SevenNet-l3i5 (machine-learned potential) run on YLuRu6C4 (P6/mmm), +0.75% biaxial strain in the (0001) plane finished: elastic strain energy = 1.903 meV per atom, average in-plane stress (tensile positive) = 3.227 GPa
GFN1-xTB (tight binding) run on tetragonal SnGe₄ (I4̄m2, tetragonal), [100]–[001] shear strain: +0.75% finished: elastic strain energy = 0.156 meV per atom, shear stress τ = 0.246 GPa
SevenNet-0 (machine-learned potential) run on cubic CoNi₃Si₈ (Pm3̄m, cubic), under biaxial strain of -0.5% in the (001) plane finished: elastic strain energy = 0.111 meV per atom, average in-plane stress (tensile positive) = -0.281 GPa
DFT-PBEsol run on orthorhombic Al₄P₂BiSb (Pmm2, orthorhombic), uniaxial strain ∥ [010]: +1.2% finished: elastic strain energy = 1.017 meV per atom, uniaxial normal stress (compression negative) = 1.090 GPa
PBE+D3(BJ) run on monoclinic Br₂Cl₃F₃ (Cm, monoclinic), -3.6% strain along the [010] axis, no transverse cell relaxation finished: elastic strain energy = 2.238 meV per atom, uniaxial normal stress (compression negative) = -0.606 GPa
DFT-PBE run on Al2O3 (Pna21), +3% shear strain between [001] and [010] finished: elastic strain energy = 2.587 meV per atom, shear stress τ = 2.961 GPa
WC run on cubic Cs₂YAgF₆ (Fm3̄m, cubic), under biaxial strain of +1.5% in the (110) plane finished: elastic strain energy = 1.579 meV per atom, average in-plane stress (tensile positive) = 0.798 GPa
DFT-PBE run on hexagonal SnGe₂ (P6̄m2, hexagonal), under biaxial strain of +2% in the (0001) plane finished: elastic strain energy = 7.283 meV per atom, average in-plane stress (tensile positive) = 2.144 GPa
SevenNet-l3i5 (machine-learned potential) run on GeSi3O8 (P2/m), +3% biaxial strain in the (001) plane finished: elastic strain energy = 23.45 meV per atom, average in-plane stress (tensile positive) = 14.80 GPa
DFT (LDA) run on full-Heusler VFe₂Al, under biaxial strain of +2% in the (110) plane finished: elastic strain energy = 12.66 meV per atom, average in-plane stress (tensile positive) = 8.919 GPa
MACE-MPA-0 (machine-learned potential) run on orthorhombic W₃Mn₃B₄ (Amm2, orthorhombic), uniaxial strain ∥ [001]: +2% finished: elastic strain energy = 3.532 meV per atom, uniaxial normal stress (compression negative) = 5.578 GPa
SevenNet-l3i5+D3(BJ) (machine-learned potential) run on tetragonal LiGaO₂ (P4/mmm, tetragonal), +1.6% strain along the [001] axis, no transverse cell relaxation finished: elastic strain energy = 3.124 meV per atom, uniaxial normal stress (compression negative) = 7.259 GPa